Computed values

formula; space group; case; theory; remark; axial hyperfine parameter b of ⁹¹Zr (defined by A∥ = a + 2b) [MHz]
baddeleyite (zirconium dioxide); -; magnesium dopant on a zirconium site neighboring a nitrogen dopant on an oxygen site, charge +2, spin 1/2, on the O site with 3 Zr at a mean 2.09 Å, about C1 symmetry, nucleus: Zr with 7 O at 2.09 to 2.28 Å, 3.31 Å from the atom with the most spin; r2SCAN on HSE06 geometries; "the isotropic part lacks core polarization; in a test radical the isotropic part was over 25% off the all-electron value"; -2.86
HfZrO4; Pc; La on Hf's site next to a vacancy of O, polar orthorhombic phase, Hf and Zr in alternate (001) planes, charge +2, spin 1/2, on the O site with 2 Hf and 1 Zr at a mean 2.11 Å, about C1 symmetry, nucleus: Zr with 7 O at 2.05 to 2.23 Å, 3.16 Å from the atom with the most spin; PBEsol on HSE06 geometries; "the defect's images may have set the spin's place; the isotropic part lacks core polarization"; -0.35